Calculated properties

ordered Hg0.5Zn0.5Se in P3m1, trigonal, Sb_Se center (next to 3 Hg and 1 Zn), substituted fraction x = 1/16 by GGA-PBEsol → substitution energy 1.38 eV
tantalum diselenide, As_Se center in a sheet, substituted fraction x = 1/24 by SevenNet-l3i5 (machine-learned potential) → substitution energy 0.94 eV
cesium silver antimony chloride in I4/mmm, tetragonal, S_Cl center, substituted fraction x = 1/18 by r²SCAN (remark: doubtful: it includes the strain energy of another functional's geometry) → substitution energy 1.97 eV
delta-TiH2 in Fm-3m, Pb substituting for Ti, 1 in 8 by GGA-PBEsol → substitution energy 4.86 eV
Sn2CGe in P-4m2, tetragonal, Sb_Ge center, substituted fraction x = 1/8 by PET-OMat-S (machine-learned potential) → substitution energy 0.47 eV
barium strontium titanium oxide Ba2SrTi3O9 in P4mm, tetragonal, Ga_Ti center (site 2 of 3), substituted fraction x = 1/6 by SevenNet-l3i5 (machine-learned potential) → substitution energy 5.57 eV
zinc-blende SiGe in F-43m, Sb substituting for Ge, 1 in 16 by TPSS (remark: doubtful: it includes the strain energy of another functional's geometry) → substitution energy 1.14 eV
Si2CGe in P3m1, trigonal, As_C center (site 2 of 2), substituted fraction x = 1/8 by r²SCAN → substitution energy -0.43 eV
pyrite-type platinum diantimonide, Au_Pt center, substituted fraction x = 1/8 by GGA-PBEsol → substitution energy 1.30 eV
ordered In0.25Ga0.75S in P3m1, trigonal, Cl_S center (site 2 of 4), substituted fraction x = 1/16 by vdW-DF-cx (remark: doubtful: it includes the strain energy of another functional's geometry) → substitution energy 0.45 eV
aluminum scandium gallium nitride AlScGaN3 in I4mm, tetragonal, Zn_Ga center, substituted fraction x = 1/5 by DFT-LDA (remark: doubtful: it includes the strain energy of another functional's geometry) → substitution energy 1.37 eV
MgRbBO3 in P63/mmc, hexagonal, Si_B center, substituted fraction x = 1/6 by PBEsol+D3 (remark: doubtful: it includes the strain energy of another functional's geometry) → substitution energy 1.83 eV